Simulation summary

Formula  Space group  Functional  Onset of direct absorption at 1 per μm [eV]  Calculated onset above band gap [eV]  Onset of direct absorption at 10 per μm [eV]  Direct absorption at 589 nm [per μm]  Efficiency of an ideal solar cell 0.5 μm thick by direct absorption [%]
Ce2Te4O11Cl2  P-1  r2SCAN shifted to the HSE06 gap  3.03  0.23  3.25  0.00  4.2
C9H11BO4  P-1, No. 2  r2SCAN+rVV10 shifted to the HSE06 gap  4.69  0.01  4.72  0.00  0.0
βII-Li2CoSiO4  -  r2SCAN+U shifted to the HSE06 gap  5.11  0.13  6.14  0.00  0.0
KNa3WO5  C2/m, No. 12  r2SCAN shifted to the HSE06 gap  5.39  0.02  5.62  0.00  0.0